First-principles data

- α-cristobalite SiO2(101) with 2.4 OSiMe3 and 2.4 OH per nm², band of the symmetric C-H stretch of CH3 bonded to Si (12 modes per cell), 1.6 nm² cell: PBEsol (remark: not checked against measurements; one of several forms of this termination; rough, from few k-points) integrated IR absorption intensity per cell, summed over both in-plane polarisations 20 km/mol